Simulation summary

Crystal, Space group, Theory, G_VRH [GPa], Polycrystalline Young's modulus (Hill) [GPa]
ZrTaSi2, Pmc21, PET-OMAD-S (machine-learned potential), 98.45, 245.8